DFT results

crystal, symmetry, system, theory, remark, result
alpha-quartz silica, P3_221, "B interstitial defect, charge +3, atom: B with 4 O at 1.50 to 1.51 Å, part of the defect", r²SCAN, -, ground-state q_Bader(B) 2.38 e
a free-standing (001) film of 4 cation layers cut from monoclinic (P21/c) Hf0.5Zr0.5O2, -, "Hf and Zr in alternate planes, with 2 H2O taken up on each face per 27 Å² cell", r²SCAN+rVV10, not checked against measurements; sensitive to the arrangement of H, interlayer spacing between cation layers 1 and 2 (numbered from the surface with the higher vacuum level) 2.632 Å; interlayer spacing between cation layers 2 and 3 (numbered from the surface with the higher vacuum level) 2.606 Å; interlayer spacing between cation layers 3 and 4 (numbered from the surface with the higher vacuum level) 2.629 Å
reaction Ru(EtCp)(dmpd)* → Ru(dmpd)* + (EtCp)* on Ru(0001), -, "dmpd: 2,4-dimethylpentadienyl", RPBE//rev-vdW-DF2, "an adsorbed state has a lower form, perhaps behind a barrier; a lower path, on which other bonds change too, may exist; DFT didn't follow the whole path; the saddle is mainly another motion than the bond's breaking; the reactant is unbound in this method, so this means little", "ETS − EIS, with the adsorbed reactant as initial state 1.17 eV"
single Si adatom on the Si-terminated (111) surface of C54-TiSi2, -, "top atoms shifted to the lowest form found in the cut's own cell, with a the shortest axis and c the longest", r²SCAN, not checked against measurements, effective energy of formation at 300 °C with respect to the bulk stoichiometric crystal 0.76 eV